{"formula": "ordered CdSe0.8Te0.2", "sg": "I-4, no. 82", "xc": "bond-order (force field)", "bulk modulus B0 [GPa]": 47}
{"formula": "Mg5Zr4", "sg": "I4/mmm, no. 139", "xc": "optB88-vdW", "DOS near EF (about ±0.4 eV) [states/eV per atom]": 0.850}
{"formula": "chalcopyrite CuBSe2", "sg": "I-42d", "case": "(110) surface, 9.3 Å film", "xc": "TASK", "calculated VBM–CBM gap [eV]": 1.65}
{"formula": "B2 CoSi", "case": "tungsten at the cobalt position, 1 in 16", "xc": "GGA-PBEsol", "DOS near EF (about ±0.4 eV) [states/eV per atom]": 0.629, "spin polarization near EF [%]": -26.46, "net spin magnetisation per cell [Bohr magnetons]": 6.981, "largest local magnetic moment (spin contribution) [Bohr magnetons]": 0.781}